We ran DFT-HSE06 on a two-Si-coordinated N dangling bond with extra H near the interface of Si₃N₄ and the polar faces of Al₀.₂₅Ga₀.₇₅N (interface 2 between Al₀.₂₅Ga₀.₇₅N (N face, (0001̄)) and amorphous Si₃N₄, 4.6 Å into the Si₃N₄) (remark: one site in one model; a lower structure may be missing; the defect moves or rebonds away from this site; not checked against measurements) and found that its E_b,H (positive if bound) w.r.t. interstitial H 5.7 Å into amorphous Si₃N₄ at E_F = E_C(Al₀.₂₅Ga₀.₇₅N) is -0.38 eV.